Within DFT (r2SCAN), interstitial nitrogen at the basal 90° Shockley partial with an silicon core in SiC (silicon carbide) (P6₃mc, hexagonal) (4H polytype, Burgers vector 1/3⟨1-100⟩, line along ⟨11-20⟩, glide plane (0001), core structure: glide set, with the double-period reconstruction, one defect per 12.3 Å of line) (remark: this method missed its lab check in Si) is found to have a dislocation binding energy for a Fermi level 0.48 eV above the valence band maximum, positive if attractive of 3.93 eV and a dislocation binding energy for a Fermi level 2.4 eV above the valence band maximum, positive if attractive of 2.99 eV. Within DFT (r2SCAN), interstitial O at the As core of the Frank partial of vacancy type in GaAs (F-43m) (Burgers vector 1/3⟨111⟩, line along ⟨110⟩, fault plane (111), lowest core structure found, one defect per 16.0 Å of line) (remark: this method missed its lab check in Si) is found to have a dislocation binding energy for a Fermi level 0.09 eV above the valence band maximum, positive if attractive of 1.56 eV and a dislocation binding energy for a Fermi level 0.85 eV above the valence band maximum, positive if attractive of 1.33 eV.